Crystal & Symmetry & Case & Functional & Remark & Defect pairing energy (negative when pairing is favourable) [eV] \\
\hline
Ta₄Co₇IrAl₄ & Amm2 & intermediate pair & HSEsol & doubtful: it includes the strain energy of another functional's geometry & -0.053 \\
WTiMo₂Se₇S & P1 & intermediate pair & TM & doubtful: it includes the strain energy of another functional's geometry & 0.065 \\
Ti₄Nb₄Mo₇Pb & Immm & near configuration & vdW-DF3-opt1 & doubtful: it includes the strain energy of another functional's geometry & -0.055 \\
Nb₉Pd₂₅Ge₂ & Cm & near configuration & HISS & doubtful: it includes the strain energy of another functional's geometry & 1.276 \\
Nb₈MoRh₇ & I4mm & intermediate pair & HISS & doubtful: it includes the strain energy of another functional's geometry & -0.300 \\
Rh₁₅Ir₂Pt₁₉ & Cm & near configuration & HISS & doubtful: it includes the strain energy of another functional's geometry & -0.079 \\
Li₁₇CoO₁₈ & C2 & intermediate pair & Hartree-Fock & doubtful: it includes the strain energy of another functional's geometry & -8.225 \\
Ba₃AlSb₂SO₈ & Cm & intermediate pair & hybrid DFT (HSE06) & doubtful: it includes the strain energy of another functional's geometry & -1.632 \\
MgCd₇Se₄Te₄ & Cm & intermediate pair & PET-OMAD-S (machine-learned potential) & doubtful: the cells may differ in a second way, such as a distortion that only some of them made, so their differences needn't come from the stated change & 0.097 \\
Ti₈Al₇Ge & Fmmm & intermediate pair & PET-MAD-S 1.6 (machine-learned potential) & - & 0.055 \\
Mg₄MnNi₇ & Cmm2 & near configuration & HISS & doubtful: it includes the strain energy of another functional's geometry & 4.092 \\
Ta₂Sn₄Pt₂PSe₁₅ & Cm & near configuration & rVV10 & doubtful: the reference from which the result counts may be unsound & -0.217 \\
Sr₇CaSb₂As₂ & Imma & two solute atoms far from each other & hybrid DFT (HSE06) & doubtful: it includes the strain energy of another functional's geometry & -0.041 \\
In₄Al₄S₇I & Cm & two solute atoms far from each other & DFT-LDA & doubtful: it includes the strain energy of another functional's geometry & 0.524 \\
FeIr3Ag2Rh10 & P4mm & middle pair & hybrid DFT (HSE06) & doubtful: it includes the strain energy of another functional's geometry & 0.370 \\
Pt₄LiCu₁₁ & Ama2 & two solute atoms far from each other & hybrid DFT (HSE06) & doubtful: it includes the strain energy of another functional's geometry & 0.002 \\
Ga₈Al₄As₂BiSb₉ & Cm & two solute atoms far from each other & hybrid DFT (HSE06) & doubtful: it includes the strain energy of another functional's geometry & -0.061 \\
Cs₈SeCl₅Br₂ & Imma & intermediate pair & r²SCAN+D3(BJ)-ATM & doubtful: it includes the strain energy of another functional's geometry & 0.016 \\
Ga₁₂Al₄AsN₁₃P₂ & P3m1 & intermediate pair & hybrid DFT (HSE06) & doubtful: it includes the strain energy of another functional's geometry & -1.752 \\
Pb₄Cd₂Sn₂AsTe₇ & Cm & two solute atoms far from each other & DFT-LDA & - & -0.026 \\
Be₂Cu₄Sn₂PS₇ & Cm & two solute atoms far from each other & DFT (r2SCAN) & - & -0.006 \\
Ti₈Ta₂Al₄C₅Cl & R3m & intermediate pair & CHGNet 0.3.0 (machine-learned potential) & - & -0.438 \\
Mg₅NiRh₅P & P1 & two solute atoms far from each other & PET-OMat-S (machine-learned potential) & - & 0.146 \\
Cr₇Ge & Im-3m & two solute atoms far from each other & MS-PBEl & doubtful: the reference from which the result counts may be unsound & 2.823 \\